DFT results

compound  symmetry  system  theory  result
tetragonal zircon BiVO4  I41/amd  +2.4% biaxial strain in the (001) plane  PBEsol  harmonic average of the effective mass of holes over crystal directions 0.847 m₀; E$_{strained}$ − E$_{unstrained}$ 8.146 meV atom⁻¹; direction-averaged in-plane stress σ$_{ip}$ (positive for tension) 3.859 GPa
tetragonal Sn$_{2}$TiO$_{4}$  No. 135  -  mBEEF  harmonic average of the effective mass of holes over crystal directions 0.901 m₀
tetragonal As$_{2}$O$_{3}$  No. 114  -  vdW-DF-cx  harmonic average of the effective mass of holes over crystal directions 2.053 m₀
Mg4Zn3O7  R-3m  -  LDA  harmonic average of the effective mass of holes over crystal directions 1.160 m₀